crystal & symmetry & theory & remark & energy of formation [eV/atom] & observed \\
\hline
orthorhombic CoSi2 (cobalt disilicide) & Pnnm & RPA@r2SCAN & - & -0.07 & CoSi2 (Fm-3m): formation enthalpy -103 kJ/mol \\
tetragonal SrMg2InGe & I4mm & PET-OMAD-S (machine-learned potential) & - & -0.40 & - \\
trigonal Gd2Pd6In & P-3m1 & DFT (r2SCAN) & - & -0.74 & - \\
Au2InSn & P4/mmm & TM & - & -0.07 & - \\
monoclinic HfNbCrN3 & C2/m & PET-OMat-S (machine-learned potential) & not the ground state & -1.06 & - \\
tetragonal Nb5Mn3 & P4/mmm & SCAN+rVV10 & - & -0.01 & - \\
orthorhombic Mn5Co6In & Cmmm & DFT (PBEsol) & - & 0.03 & - \\
monoclinic Ir2AuCu21 & P2/m & DFT (PBEsol) & - & 0.05 & - \\